Simulation summary

- interstitial O near the interface of SiO2 on Si(001) under 1.5% biaxial tension, 5.1 Å into the amorphous SiO2 from interface 2, bonded to 1 O + 1 Si at charge 0, bonded to 2 Si at charge -2, Fermi level at the VBM of Si, against O2 molecules: HISS (remark: one site in one model; not converged with the cell's size; its depth differs with its charge; not checked against measurements) E_f (q = -2) 2.79 eV
- Al(N(CH₃)₂)2 on Al-terminated Ni₂Al₃(101̄1): optB88-vdW//rev-vdW-DF2 (remark: the same calculation in rev-vdW-DF2 missed its lab check) formation energy w.r.t. Al(s) + CH₄(g) + NH₃(g) + H₂(g) 0.96 eV
- HCO adsorbate on delta-Ni₂Si(100) indexed with b < a < c, Ni termination, precovered with Si at 15.3 nm⁻², 1.05 nm² of surface per periodic cell: RPBE//rev-vdW-DF2 (remark: the same calculation in rev-vdW-DF2 missed its lab check on clean surfaces) formation energy relative to CH₄(g), H₂O(g) and H₂(g) 1.66 eV, weakening of adsorption relative to the clean surface (positive if weaker) -0.34 eV
- Mo(NH3)(PF3)3 adsorbed on Mo/N-terminated β-Mo2N(001): r2SCAN+rVV10//rev-vdW-DF2 (remark: the same calculation in rev-vdW-DF2 missed its lab check; some starts fell apart, so it may be short-lived) formation energy relative to Mo(s), HF(g), PH₃(g), NH₃(g) and H₂(g) -9.12 eV
- SiH2CH3 adsorbed on Si-terminated NiSi2(111) precovered with 9.5 Cl per nm², 1.15 nm² cell: RPBE//rev-vdW-DF2 (remark: the same calculation in rev-vdW-DF2 missed its lab check on clean surfaces; the surface itself rearranges; the layer rearranges into a higher form than its reference, and a lower one may exist) formation energy relative to CH₄(g), SiH₄(g) and H₂(g) 2.06 eV, weakening of adsorption relative to the clean surface (positive if weaker) 1.99 eV
- O interstitial near the interface between HfO₂/SiO₂ and Si₀.₅Ge₀.₅(001) strained to Si, 0.8 Å into the amorphous SiO2 from interface 1, the upper (001) face of Si0.5Ge0.5 against SiO2, bonded to 2 Si at charge 0, bonded to 2 Si at charge -2, Fermi level at the VBM of Si0.5Ge0.5, against O2 molecules: DFT-r2SCAN (remark: one site in one model; includes a wider rearrangement of the stack; its rebonding leaves an atom further out short of a bond; not converged with the cell's size; its depth differs with its charge; not checked against measurements) E_f (q = -2) -1.69 eV
- interstitial hydrogen near the interface between amorphous Al₂O₃ and bixbyite In₂O₃(001), 1.3 Å into the bixbyite In2O3 from interface 2, bonded to 1 O at charge +1, bonded to 1 In at charge -1, Fermi level at the VBM of bixbyite In2O3, against H2 molecules: DFT-HSE06 (remark: one site in one model; not checked against measurements) E_f (q = +1) -2.97 eV
- near-interfacial O_i defect in an a-SiO₂/a-InGaZnO₄ stack, 6.2 Å into the amorphous SiO2 from interface 2, bonded to 1 O + 1 Si at charge 0, Fermi level at the VBM of amorphous InGaZnO4, against O2 molecules: DFT-HSE06 (remark: one site in one model; not checked against measurements) E_f (q = 0) 1.67 eV
- substitutional N on an O site near the amorphous Al₂O₃/amorphous InGa₃Zn₂O₈ interface, 6.3 Å into the amorphous InGa3Zn2O8 from interface 1, at a site bonded to 1 Ga + 2 In + 1 Zn, Fermi level at the VBM of amorphous InGa3Zn2O8, against N2 molecules and O2 molecules: DFT-r2SCAN (remark: one site in one model; includes a wider rearrangement of the stack; a lower state of another sort isn't counted; not converged with the cell's size; an unsure charge correction; not checked against measurements) E_f (q = +4) -1.13 eV
- MoF on Si-terminated Mo₃Si(110) with 14.8 preadsorbed Si atoms per nm², 1.35 nm² of surface per periodic cell: rev-vdW-DF2 (remark: this method missed its lab check on clean surfaces; the surface itself rearranges; the layer has a lower arrangement that the search missed) formation energy E_f with respect to solid molybdenum and gaseous HF and H₂ -0.86 eV, weakening of adsorption relative to the clean surface (positive if weaker) -0.39 eV
- Cu(cyclo[CH2CH2CHCHCH2CHCHCH])(hfac) adsorbed on Al/Cu-terminated θ-CuAl2(101), hfac: hexafluoroacetylacetonate: rev-vdW-DF2 (remark: this method missed its lab check; a bond is so stretched that an adsorbate may be little more than its pieces) formation energy relative to Cu(s), CH₄(g), H₂O(g), HF(g) and H₂(g) 15.88 eV
- SiBr₂I* on tetragonal MoSi₂(110) (Mo/Si termination): r2SCAN+rVV10//rev-vdW-DF2 (remark: the same calculation in rev-vdW-DF2 missed its lab check) formation energy relative to HBr(g), SiH₄(g), HI(g) and H₂(g) -4.69 eV
- SiH3SiH2 adsorbed on Mo(321) precovered with 3.6 N(CH3)2 per nm², 1.11 nm² cell: RPBE//rev-vdW-DF2 (remark: the same calculation in rev-vdW-DF2 missed its lab check on clean surfaces; an adsorbed state may be short-lived) energy of formation from SiH₄(g) and H₂(g) 0.68 eV
- Ge vacancy defect near the (001) Ge/SiO₂ interface, 7.7 Å past interface 1 into germanium, position bonded to 4 Ge, electron chemical potential at the Ge VBM, atomic chemical potential from Ge: HISS (remark: one site in one model; not checked against measurements) E_f (q = -4) 6.48 eV
- V_In close to the interface of Al₂O₃ and In-terminated InP(001), 9.4 Å into the InP from interface 2, the lower cation-terminated (001) face of InP against Al2O3, at a site bonded to 4 P, Fermi level at the VBM of InP, against tetragonal In: DFT-r2SCAN (remark: one site in one model; not checked against measurements) E_f (q = -2) 5.32 eV, E_f (q = -3) 6.09 eV
- chlorine interstitial (Cl_i) in a-In-Ga-Zn-O with In:Ga:Zn = 3:1:1, where at net charge -1 it sits as a chloride ion forming a 2.47 Å Cl–Ga bond plus 2.68 Å and 2.92 Å Cl–In bonds, electron chemical potential at the CBM, referred to (1/2)Cl₂: DFT-HSE06 (remark: a learned potential made the glass; not checked against measurements; one site in one model) E_f (q = -1) 0.14 eV
- an O vacancy near the interface of amorphous HfO2 on amorphous Al2O3, 1.9 Å into the amorphous Al2O3 from interface 1, at a site bonded to 3 Al, Fermi level at the VBM of amorphous HfO2, against O2 molecules: DFT-r2SCAN (remark: one site in one model; not converged with the cell's size; a lower structure may be missing; not checked against measurements) E_f (q = +2) -0.01 eV
- carbon at an interstitial site near the interface of nitrided SiO₂ with the polar basal faces of 4H-SiC, 0.6 Å into the amorphous SiO2 from interface 2, the C face, (000-1), of 4H-SiC against nitrided SiO2, bonded to 1 C + 3 Si at charge +2, bonded to 1 C + 2 Si at charge -4, Fermi level at the VBM of 4H-SiC, against graphite: DFT-HSE06 (remark: one site in one model; includes a wider rearrangement of the stack; its rebonding leaves an atom further out short of a bond; the defect moves or rebonds away from this site; not converged with the cell's size; not checked against measurements) E_f (q = -3) 12.55 eV, E_f (q = -4) 16.87 eV
- RuH(PF3)2 adsorbed on Al/Ru-terminated RuAl(110): rev-vdW-DF2 (remark: this method missed its lab check; some starts fell apart, so it may be short-lived) formation energy w.r.t. Ru(s) + HF(g) + PH₃(g) + H₂(g) -4.94 eV
- interstitial O near the interface of Al2O3 on cation-terminated In0.5Ga0.5As(001), 3.0 Å into the In0.5Ga0.5As from interface 2, the lower cation-terminated (001) face of In0.5Ga0.5As against Al2O3, bonded to 1 As + 1 Ga at charge 0, bonded to 2 Al + 1 Ga at charge -2, Fermi level at the VBM of In0.5Ga0.5As, against O2 molecules: DFT-HSE06 (remark: one site in one model; not checked against measurements) E_f (q = 0) -1.31 eV
- IrCp(CO) adsorbed on Ir(100): rev-vdW-DF2 (remark: this method missed its lab check; an adsorbate's ring lies on the surface, and has nearly left its metal) formation energy w.r.t. Ir(s) + CH₄(g) + H₂O(g) + H₂(g) 4.71 eV
- SiIN(C(CH₃)(NCH₃))(CH₃) on the NiSi(010) surface terminated by both Ni and Si (axes b < a < c): rev-vdW-DF2 (remark: this method missed its lab check) ΔE_form against gas-phase CH₄, NH₃, SiH₄, HI and H₂ 0.85 eV
- CH₃O adsorbed on C₂H₅-precovered Ru(0001) with 5.9 C₂H₅ per nm², 1.02 nm² of surface per periodic cell: RPBE//rev-vdW-DF2 (remark: the same calculation in rev-vdW-DF2 missed its lab check on clean surfaces) formation energy relative to CH₄(g), H₂O(g) and H₂(g) 2.33 eV, weakening of adsorption relative to the clean surface (positive if weaker) 1.15 eV
- interstitial C near the interface of amorphous HfO2 on amorphous InGaZn4O7, 1.1 Å into the amorphous InGaZn4O7 from interface 2, bonded to 3 O at charge +4, bonded to 1 In + 2 O at charge 0, Fermi level at the VBM of amorphous InGaZn4O7, against graphite: HISS (remark: one site in one model; includes a wider rearrangement of the stack; the defect moves or rebonds away from this site; not converged with the cell's size; not checked against measurements) E_f (q = +1) 0.58 eV, E_f (q = 0) 3.33 eV
- ZrCl on Al-terminated ZrAl₃(110) with the ZrAl₃-type (D0₂₃) structure: r2SCAN+rVV10//rev-vdW-DF2 (remark: the same calculation in rev-vdW-DF2 missed its lab check) formation energy E_f with respect to solid zirconium and gaseous HCl and H₂ -2.26 eV
- self-trapped holes (a peroxide at charge +2) in amorphous Ga-Zn oxide (Ga:Zn = 1:5), on atoms within a few Å of an O site at the valence band maximum (originally O–Ga 1.89 Å, O–Zn 2.02 Å, O–Zn 2.08 Å, O–Zn 2.16 Å), in the n-type limit (EF = CBM), versus the perfect film: DD-PBE0 (remark: a learned potential made the glass; not checked against measurements, and a related check on crystals missed; a single hole may be bound too weakly; one site in one model; includes a lasting rearrangement of the glass; a lower form of another sort isn't counted) E_f (q = +1) 2.87 eV
- interstitial H near the Ge(001)/Al₂O₃ interface, 0.7 Å into the amorphous Al2O3 from interface 1, the upper (001) face of Ge against Al2O3, bonded to 1 O at charge +1, bonded to 1 O at charge -1, Fermi level at the VBM of Ge, against H2 molecules: DFT-HSE06 (remark: one site in one model; its depth differs with its charge; not checked against measurements) E_f (q = +1) -1.72 eV
- substitutional Al on an Ga site near the amorphous Al₂O₃/amorphous InGaZnO₄ interface, 0.4 Å into the amorphous InGaZnO4 from interface 1, at a site bonded to 4 O, Fermi level at the VBM of amorphous InGaZnO4, against fcc Al and α-Ga: DFT-HSE06 (remark: one site in one model; a hybrid's energy for a metal is a doubtful reference; not checked against measurements) E_f (q = 0) -2.61 eV
- O vacancy near the HfO₂/In-terminated InP(001) interface, 1.2 Å into the amorphous HfO2 from interface 1, the upper cation-terminated (001) face of InP against HfO2, at a site bonded to 2 Hf + 1 In, Fermi level at the VBM of InP, against O2 molecules: HISS (remark: one site in one model; not checked against measurements) E_f (q = +1) 3.52 eV, E_f (q = 0) 4.80 eV
- interstitial N₂ molecule in a-InZnO with In:Zn = 1:3, adjacent to a void, where the 0 charge state is an intact N₂ molecule with one N coordinated to no cation and the other to Zn at 2.27 Å, EF at the conduction band edge, with respect to gaseous N₂: DFT-r2SCAN (remark: a learned potential made the glass; not checked against measurements; without dispersion; one site in one model) E_f (q = 0) 1.08 eV
- interstitial H near the Si(001)/HfO₂ interface, 0.8 Å into the amorphous HfO2 from interface 2, the lower (001) face of Si against HfO2, bonded to 1 O at charge +1, bonded to 2 Hf at charge -1, Fermi level at the VBM of Si, against H2 molecules: DFT-HSE06 (remark: one site in one model; its depth differs with its charge; not checked against measurements) E_f (q = -1) 1.08 eV
- N substituting for O near the interface of SiO₂ on Si₃N₄, 5.2 Å into the amorphous SiO2 from interface 2, at a site bonded to 2 Si, Fermi level at the VBM of amorphous Si3N4, against N2 molecules and O2 molecules: HISS (remark: one site in one model; not checked against measurements) E_f (q = +1) 6.34 eV, E_f (q = 0) 5.41 eV